Calculated properties

MoCr3Rh4 (I4/mmm) | r2SCAN | net magnetic moment 0.00 μB per atom
C8H4MnO4 (P2/c) | r2SCAN+rVV10 | net magnetic moment 0.00 μB per atom
Sr2Mn2O4Se (Pnma) | r2SCAN | net magnetic moment 0.00 μB per atom
Sc2Mg (I4/mmm) | r2SCAN | net magnetic moment 0.38 μB per atom
Hf2Mn3Ga (R-3m) | r2SCAN | net magnetic moment 0.00 μB per atom
TaFe2Ir (P4/mmm) | r2SCAN | net magnetic moment 0.00 μB per atom
ordered Ba1.5Sr1.5Ga2 (Amm2) | r2SCAN | net magnetic moment 0.02 μB per atom
RbBa2CeBr8 (P2/m) | r2SCAN+U | net magnetic moment 0.08 μB per atom
Gd2O2Se (P6_3/mmc) | r2SCAN | net magnetic moment 0.00 μB per atom
V6WFe5 (Immm) | r2SCAN | net magnetic moment 0.31 μB per atom
InVF6 (P-31c) | r2SCAN+U | net magnetic moment 0.25 μB per atom
Ti3MoRu (Cmcm) | r2SCAN | net magnetic moment 0.22 μB per atom
Fe2Pt (I4_1/amd) | r2SCAN | net magnetic moment 2.12 μB per atom
Ce3Au3Bi4 (I-43d) | r2SCAN+rVV10 | net magnetic moment 0.00 μB per atom
GdVO2(SeO3)2 (P21/m) | r2SCAN | net magnetic moment 0.58 μB per atom
RbTcF5 (C2/c) | r2SCAN | net magnetic moment 0.00 μB per atom
NiBSe3 (C2/m) | r2SCAN+rVV10 | net magnetic moment 0.00 μB per atom
Fe6RhPd12 (R-3) | r2SCAN | net magnetic moment 1.29 μB per atom
Ca2Co3Ir2B4 (Fmmm) | r2SCAN | net magnetic moment 0.00 μB per atom
Li4HfIrO6 (C2) | r2SCAN | net magnetic moment 0.00 μB per atom
NTe2O7 (Pnma) | r2SCAN+rVV10 | net magnetic moment 0.10 μB per atom
PbCu2(SeO3)3 (P-1) | r2SCAN | net magnetic moment 0.00 μB per atom
HfMn8Al3 (P3m1) | r2SCAN | net magnetic moment 0.00 μB per atom
TaNiVS4 (Imma) | r2SCAN | net magnetic moment 0.24 μB per atom